compound & symmetry & method & double refraction & refractive index n & experiment \\
\hline
BiMg3Sb & No. 156 & r²SCAN, of the electrons alone, at long wavelengths & 0.246 & 3.579 & - \\
AlIn3P4 & No. 215 & HSEsol, of the electrons alone, at long wavelengths & 0.000 & 2.935 & - \\
Ba2N2Zn & No. 139 & B3LYP, of the electrons alone, at long wavelengths & 0.491 & 2.342 & - \\
GaO6Tb3 & No. 36 & r²SCANh, of the electrons alone, at long wavelengths & 0.035 & 1.936 & - \\
As2O9Zn4 & No. 14 & r²SCANh, of the electrons alone, at long wavelengths & 0.017 & 1.831 & - \\
Cu4KMgO13V3 & No. 11 & PBEsol+U, on the structure from r²SCAN+U, of the electrons alone, at long wavelengths & 0.172 & 2.193 & - \\
Nd2PbSe8Si2 & No. 9 & r²SCAN, of the electrons alone, at long wavelengths & 0.077 & 2.686 & - \\
CaMgF4 & Cmc21 & r²SCAN, of the electrons alone, at long wavelengths & 0.026 & 1.444 & - \\
MgZn3Se4 & I-42m & r²SCANh, of the electrons alone, at long wavelengths & 0.001 & 2.342 & - \\
CaCuO3Sr & No. 44 & HSE06, on the structure from r²SCAN+U, of the electrons alone, at long wavelengths & 0.323 & 2.048 & - \\
orthorhombic Lu2O12W3 & - & r²SCANh, of the electrons alone, at long wavelengths & 0.019 & 1.631 & - \\
Y2MnFeO6 & P21/c & HSE06, on the structure from r²SCAN+U, of the electrons alone, at long wavelengths & 0.069 & 2.237 & - \\
FO7Ta3 & No. 65 & r²SCANh, of the electrons alone, at long wavelengths & 0.057 & 2.099 & - \\
GeN4SiZn2 & No. 4 & r²SCAN, of the electrons alone, at long wavelengths & 0.026 & 2.261 & - \\
NdOSbZn & No. 129 & HSEsol, of the electrons alone, at long wavelengths & 0.470 & 3.154 & - \\
AlIn2P3 & No. 119 & r²SCANh, of the electrons alone, at long wavelengths & 0.009 & 2.880 & - \\
AgNb4P2RbS20 & No. 1 & HSEsol, of the electrons alone, at long wavelengths & 0.527 & 2.262 & - \\
Fe3Li4NiO16P4 & No. 6 & HSE06, on the structure from r²SCAN+U, of the electrons alone, at long wavelengths & 0.009 & 1.713 & - \\
As2Ba2Ge & No. 14 & r²SCAN, of the electrons alone, at long wavelengths & 0.280 & 3.160 & - \\
ZnBeS2 & R3m & HSE06+D3, of the electrons alone, at long wavelengths & 0.030 & 2.255 & - \\
AlInMnS4 & No. 82 & HSE06, on the structure from r²SCAN, of the electrons alone, at long wavelengths & 0.021 & 2.208 & - \\
rhombohedral LiNbO3 & No. 161 & HSE06, of the electrons alone, at long wavelengths & 0.065 & 2.126 & size of the birefringence 0.09 (single crystal, at 589 nm), refractive index 2.2 (average index) \\
Hg2Mg3Se5 & No. 119 & r²SCAN, of the electrons alone, at long wavelengths & 0.171 & 2.512 & - \\
Bi2O6Te & No. 14 & r²SCANh, of the electrons alone, at long wavelengths & 0.087 & 2.267 & - \\
In2P2Sr & No. 194 & r²SCANh, of the electrons alone, at long wavelengths & 0.089 & 3.070 & - \\
Mg(IO3)2·H2O & No. 14 & r²SCAN0, of the electrons alone, at long wavelengths & 0.062 & 1.661 & - \\
Ca2Nb2O7 & P21 & r²SCANh, of the electrons alone, at long wavelengths & 0.103 & 2.058 & refractive index 1.97 (single crystal, least principal value) \\
BaGeO6Te & No. 149 & r²SCAN, of the electrons alone, at long wavelengths & 0.111 & 1.799 & - \\
MgZn4Se5 & P3m1 & HSE06, of the electrons alone, at long wavelengths & 0.003 & 2.366 & - \\
CoMg2O8Ta2 & No. 15 & HSE06, on the structure from r²SCAN, of the electrons alone, at long wavelengths & 0.074 & 1.975 & - \\
AlCdSbTe & No. 9 & HSEsol, of the electrons alone, at long wavelengths & 0.099 & 2.972 & - \\
CuGaSTe & No. 9 & HSEsol, of the electrons alone, at long wavelengths & 0.029 & 2.860 & - \\